DFT results

r²SCAN predicts that MgZnSn in F-43m has a net magnetic moment μ of 0.00 μB/atom. r2SCAN+rVV10 predicts that Cs3AuPb4 in P-4m2 has a net magnetic moment μ of 0.00 μB/atom. r²SCAN gives Cs3RhH4 in I4/mmm a net magnetic moment μ of 0.00 μB/atom. HSEsol predicts that KNaSnSb2 in I-4m2 has a net magnetic moment μ of 0.00 μB/atom. GGA-PBE gives enargite-type Cu3PS4 a net magnetic moment μ of 0.00 μB/atom. r²SCAN gives Cs2SnSbAs in Ima2 a net magnetic moment μ of 0.00 μB/atom. r2SCAN+rVV10 predicts that γ-Sr2GeSe4 has a net magnetic moment μ of 0.00 μB/atom. HSE gives coesite-type BeF2 a net magnetic moment μ of 0.00 μB/atom.